formula & space group & case & theory & result & experimental value \\
\hline
YBrClI & P-1 & +1% uniaxial strain along [010] & r2SCAN+D3(BJ) & length of lattice vector a 7.802 angstrom; b-axis lattice constant 8.036 angstrom; unit-cell parameter c 7.974 angstrom; density ρ 4.511 g/cm³; mean nearest-neighbour distance 2.864 angstrom; shortest Cl–neighbor distance in the first coordination shell 2.715 angstrom & - \\
InAl$_5$As$_4$P$_2$ & No. 156 & P = 4 GPa & hybrid DFT (HSE06) & length of lattice vector a 3.944 angstrom; unit-cell parameter c 19.46 angstrom; density ρ 3.873 g/cm³; mean nearest-neighbour distance 2.396 angstrom; shortest As–neighbor distance in the first coordination shell 2.415 angstrom; longest As bond length in the first coordination shell 2.590 angstrom & - \\
V$_2$SSe$_3$ & No. 31 & (001) plane strained biaxially by +3% & r2SCAN+rVV10 & length of lattice vector a 3.437 angstrom; b-axis lattice constant 6.091 angstrom; unit-cell parameter c 11.82 angstrom; density ρ 4.976 g/cm³; mean nearest-neighbour distance 2.420 angstrom; shortest Se–neighbor distance in the first coordination shell 2.455 angstrom & - \\
CBrN & No. 107 & P = 4 GPa & HSE06+D3 & length of lattice vector a 4.680 angstrom; unit-cell parameter c 5.555 angstrom; density ρ 2.891 g/cm³; mean nearest-neighbour distance 1.358 angstrom & CBrN (Pmmn) at ambient pressure: density = 2.015 g/cm³ (293 K) \\